{"formula": "Ca on BeTe-capped GaAs(110) (cap thickness: 2 atomic layers)", "xc": "LDA", "electron Schottky barrier [eV]": 0.518, "log₁₀ of the areal density of midgap states [per eV and cm²]": 14.01, "work of separation per unit area [J m-2]": 1.44}